Computed values

a free-standing (100) film of 8 cation layers cut from polar orthorhombic (Pmn21) HfO2 (indexed on a 3.4 × 5.1 × 3.8 Å cell, bare) was studied in r2SCAN+rVV10 (remark: not checked against measurements; the k-mesh can miss a band edge), where its electron affinity from the bulk CBM, averaged over both surfaces equals 1.47 eV.
an M-phase (P21/c) ZrO2 (110) film with 8 layers of metal ions and vacuum on both sides (with 1 × (O added as a peroxide) on each face per 39 Å² cell) was studied in one-shot HSE06 on r2SCAN+rVV10 orbitals and geometries (remark: not checked against measurements; the k-mesh can miss a band edge), where its electron affinity from the bulk CBM, averaged over both surfaces equals 1.99 eV.
a substrate-free Hf0.5Zr0.5O2 film 6 cation layers thick, cut parallel to the (001) plane of the tetragonal P42/nmc crystal (indexed on a 3.6 × 3.6 × 5.2 Å cell, Hf and Zr in alternate planes, at -1.5% biaxial strain, bare) was studied in HSE06 on r2SCAN+rVV10 geometries (remark: not checked against measurements; the k-mesh can miss a band edge), where its electron affinity from the bulk CBM, averaged over both surfaces equals 2.91 eV.